## MnNiSn in F-43m
r²SCAN results
a-axis length: 5.897 Å
mass density: 7.526 g/cm³
⟨d$_{NN}$⟩: 2.553 Å
minimum interatomic distance: 2.553 Å